Calculated properties

Q: What does r²SCAN+rVV10 give for C6H4Cl2N2Ni in Pnma (remark: elastically unstable)?
A: The density is 2.03 g/cm³.